First-principles data

one H2O molecule on suspended graphene containing a single-ring six-atom hole, noncovalently adsorbed / HSE06-D3(BJ) on r2SCAN+rVV10 geometries (remark: the molecule can also react with the sheet) / size of the largest atomic moment that opposes the main one (in its PAW sphere): 0.58 μB / size of the largest atomic moment (in its PAW sphere): 0.58 μB
one Xe atom on free-standing graphene with a V6 pore formed by removing one hexagonal ring, noncovalently adsorbed / rev-vdW-DF2 on r2SCAN+rVV10 geometries / size of the largest atomic moment that opposes the main one (in its PAW sphere): 0.52 μB / size of the largest atomic moment (in its PAW sphere): 0.52 μB